DFT results

r2SCAN run on Al2 Cu1 Gd3 Mg3 [P-62m, no. 189] finished: ⟨q_Bader⟩(Gd) = 1.24 e, ⟨q_Bader⟩(Mg) = 1.26 e, ⟨q_Bader⟩(Cu) = -2.86 e, ⟨q_Bader⟩(Al) = -2.32 e
r2SCAN+rVV10 run on In2 La1 Se4 Y1 [P2/m, no. 10] finished: ⟨q_Bader⟩(La) = 1.80 e, ⟨q_Bader⟩(Y) = 1.94 e, ⟨q_Bader⟩(In) = 0.64 e, ⟨q_Bader⟩(Se) = -1.25 e